## CaMg5Pd [Cmcm]
DFT (r2SCAN) results
compression modulus: 44 GPa